{"compound": "interstitially incorporated H close to where the SiO₂ film meets the 4H-SiC(112̄0) substrate", "system": "1.5 Å into the 4H-SiC from interface 1, bonded to 1 C + 1 Si at charge +1, bonded to 2 Si at charge -1", "method": "DFT-HSE06", "remark": "one site in one model; a metastable level; this method missed its lab check; includes rebonding", "vertical level above valence band of 4H-SiC (charge -1 to 0) [eV]": 0.41, "relaxation energy after the vertical transition (charge -1 to 0) [eV]": 1.40, "mass-weighted displacement ΔQ between the charge states (0/-1) [amu^½ Å]": 6.9}